Calculated properties

* CdBr2/SnS bilayer: r2SCAN+rVV10 with HSE06 band edges (remark: this method failed a lab check: barrier for holes) E_v(SnS) - E_v(CdBr2) 2.85 eV
* Ti2N(111)–Ce(111) interface: r2SCAN+rVV10 work of separation W_sep 2.59 J m⁻², metal–substrate work of adhesion W_a (not exceeding 2σ_metal) 2.59 J m⁻², contact angle (CA) 36.4 °, interface distance d_int 2.45 Å
* (510)-oriented TiW4 surface in C2/m, monoclinic: DFT (r2SCAN) surface energy 3.2 J m⁻²
* Ti3Pt/a-ZrO2 stack: r2SCAN with HSE06 band edges (remark: a learned potential made the glass; doubtful) p-type Schottky barrier height 4.10 eV